{"formula": "H₂O₂* → OOH* + H* on Rh(111) precovered with 3.0 CH₂CHCH₂/nm²", "case": "slab area 1.01 × 10⁻¹⁴ cm² per cell", "xc": "harmonic transition-state theory on r2SCAN+rVV10//rev-vdW-DF2", "remark": "the same calculation in rev-vdW-DF2 missed its lab check on clean surfaces' barriers; any barrier to entering the layer is left out; the slab's lower magnetic state isn't used; may be too fast, as any rise to the separated fragments isn't counted; a reactant or product has no intact minimum", "log10 of the reaction probability per collision from the gas (300 °C, if the layer doesn't block it)": -0.3}